Calculated properties

formula & symmetry & system & method & remark & result \\
\hline
BeCN2 & I-4m2 & -1% uniaxial strain along [001] & r2SCAN & - & lowest zone-center optical phonon frequency (negative if imaginary) 369.0 cm^-1 \\
monoclinic LiCuGa$_2$Se$_2$S$_2$ & No. 5 & -2.4% (010) biaxial strain & HSE06 & without LO-TO splitting & highest optical phonon frequency at Γ 414 cm^-1 \\
trigonal Ba$_3$FeBi$_2$O$_9$ & No. 164 & under 1.5 GPa pressure & r2SCAN & - & lowest zone-center optical phonon frequency (negative if imaginary) 77.55 cm^-1 \\
trigonal SnGeSi$_4$ & No. 156 & - & HSE06 & - & mean atomic volume 22.8 Å³ per atom \\
orthorhombic Ni$_2$PdS$_4$ & No. 65 & - & HSE06 & - & mean atomic volume 15.5 Å³ per atom \\
orthorhombic BaCaMg$_2$Au$_4$Sn$_2$ & No. 21 & - & HSE12s & - & calculated band gap 0.00 eV \\
orthorhombic BaPtAu$_4$ & No. 65 & under 2 GPa pressure & PBEsol & - & mean atomic volume 20.5 Å³ per atom \\
triclinic CdZrPbO$_5$ & No. 2 & - & SevenNet-0 (machine-learned potential) & - & lowest zone-center optical phonon frequency (negative if imaginary) 56.65 cm^-1 \\
tetragonal Cs$_2$KZrOH$_5$ & No. 107 & - & r2SCAN & - & mean atomic volume 20.7 Å³ per atom \\
hexagonal Ti$_4$PdInC$_2$ & No. 187 & - & r2SCAN & - & phonon contribution to the basal-plane electrical resistivity at 300 K 46.44 uOhm cm; c-axis ρ$_e$-ph at 300 K 157.5 uOhm cm; dimensionless electron–phonon coupling λ$_{el}$-ph 0.925; electronic mean free path at T = 300 K 3.459 nm \\
MgSnO2 & I4mm & +1% biaxial strain in the (100) plane, other dimensions held & LDA & without LO-TO splitting & highest optical phonon frequency at Γ 582 cm^-1 \\
BaMgSn & P4/nmm & - & PBEsol & - & calculated band gap 0.00 eV \\
MgAu2SnTe4 & I-4 & - & PBEsol & - & crystallographic density D$_x$ 6.741 g/cc; mean nearest-neighbour (NN) spacing 2.730 Å; lattice parameter a 6.358 Å; c 12.77 Å; average Au-site bond length (4 nearest neighbors) 2.710 Å \\
tetragonal LaGaSiN & No. 129 & - & HSE06 & - & lowest zone-center optical phonon frequency (negative if imaginary) 66.82 cm^-1 \\
D022 TaNi3 & I4/mmm & - & PBEsol & - & phonon contribution to the basal-plane electrical resistivity at 300 K 8.479 uOhm cm; c-axis ρ$_e$-ph at 300 K 12.37 uOhm cm; dimensionless electron–phonon coupling λ$_{el}$-ph 0.153; electronic mean free path at T = 300 K 14.72 nm \\
trigonal Bi$_2$O$_2$S & No. 164 & +2% (0001) biaxial strain, out-of-plane dimension fixed & r2SCAN & - & lowest zone-center optical phonon frequency (negative if imaginary) 48.95 cm^-1 \\
TiTa2V3C3 & P3m1 & - & HSE06 & - & DOS within ~0.2 eV of E$_F$ 0.396 states/eV per atom \\
YNi3ZnAl & P2/m & on the lattice of CaNi3ZnAl & PBEsol & - & calculated band gap 0.00 eV \\
trigonal HgB$_2$C$_8$P$_8$ & No. 164 & - & rVV10 & - & lowest zone-center optical phonon frequency (negative if imaginary) -50.61 cm^-1 \\
perovskite KZnF3 & Pm-3m & at 10 GPa & TPSS & - & calculated smallest direct gap 6.463 eV \\
cubic Ba$_2$TiPdO$_6$ & No. 225 & - & PET-OMat-S+D3(BJ) (machine-learned potential) & - & longitudinal sound velocity v$_l$ (polycrystalline) 6.322 km/s; transverse acoustic velocity v$_T$ in polycrystalline form 3.643 km/s; Debye temperature from elastic wave velocities 512.1 K \\
hexagonal CoSi$_2$Al$_6$ & No. 189 & - & r2SCAN & - & phonon contribution to the basal-plane electrical resistivity at 300 K 19.00 uOhm cm; c-axis ρ$_e$-ph at 300 K 7.021 uOhm cm; dimensionless electron–phonon coupling λ$_{el}$-ph 0.297; electronic mean free path at T = 300 K 15.92 nm \\
tetragonal V$_2$Te & No. 129 & - & HSE06+D3(BJ) & - & DOS within ~0.2 eV of E$_F$ 0.610 states/eV per atom \\
orthorhombic CsH$_2$P & No. 38 & - & r²SCAN+D3(BJ) & - & ω$_{max}$(Γ) of the simulation cell 2320 cm^-1 \\